First-principles data

At the r2SCAN+rVV10 level, ordered TaI0.5Cl0.5 (P-6) shows a computed electronic band gap of 0.00 eV.